DFT results

crystal	case	functional	remark	result
pristine Cu(111)	ordered monolayer of the carboxylic acid C11H5F17O2 (R-COOH → RCOO* + ½ H2, R = 1H,1H,2H,2H-perfluorodecyl), 3.64 molecules/nm², 2 per cell	BEEF-vdW on rev-vdW-DF2 geometries	not checked against measurements	reaction energy per molecule (from the uncoated surface and the gas, negative if favourable) -1.27 eV; work function of the uncoated surface 4.97 eV
bare (0001)-oriented α-Al2O3 substrate	ordered monolayer of the phosphonic acid C10H6F17O3P (R-PO(OH)2 → RPO3H* + H*, R = 1H,1H,2H,2H-perfluorodecyl, H* on a surface anion), 2.04 molecules/nm², 2 per cell	r2SCAN+rVV10 on rev-vdW-DF2 geometries	not checked against measurements; protons moved, so the layer isn't quite the equation's product; includes a rearrangement of the surface	reaction energy per molecule (from the uncoated surface and the gas, negative if favourable) -4.99 eV
bare monoclinic HfO2(001)	ordered monolayer of the carboxylic acid C11H5F17O2 (R-COOH → RCOO* + H*, R = 1H,1H,2H,2H-perfluorodecyl, H* on a surface anion), 3.79 molecules per nm², 1 per cell	r2SCAN+rVV10 on rev-vdW-DF2 geometries	not checked against measurements; includes a rearrangement of the surface	reaction energy per molecule (from the uncoated surface and the gas, negative if favourable) -3.53 eV
pristine Mo(110)	ordered monolayer of the phosphonic acid C6H7O3P (R-PO(OH)2 → RPO3* + H2, R = phenyl), 3.58 molecules/nm², 1 per cell	r2SCAN+rVV10 on rev-vdW-DF2 geometries	not checked against measurements	reaction energy per molecule (from the uncoated surface and the gas, negative if favourable) -3.86 eV; work function of the uncoated surface 4.76 eV
pristine W(110)	ordered monolayer of the carboxylic acid C19H38O2 (R-COOH → RCOO* + ½ H2, R = octadecyl), 3.54 molecules/nm², 1 per cell	r2SCAN+rVV10 on rev-vdW-DF2 geometries	not checked against measurements; a carboxylate has bent over, and binds through its carbon too	reaction energy per molecule (from the uncoated surface and the gas, negative if favourable) -3.93 eV